Simulation summary

With DFT-HSE06, we obtain for interstitial N in a stack of monoclinic HfO2(001) sandwiched between TiN(111) electrodes (1.4 Å from the outermost atomic plane of the electrode at interface 1, 6.3×10¹³ cm⁻²) (remark: one site in one model; only its sign was checked against measurements) a change in the barrier to electrons at the gate electrode (positive when the effective work function goes up) of -0.04 eV.